Calculated properties

lone Ti adatom at a step of Pt(100) whose edge runs along a close-packed row
functional: RPBE
remark: the adatom is metastable, as it's lower once it enters or rearranges the surface
energy at the step's foot relative to the terrace: -0.288 eV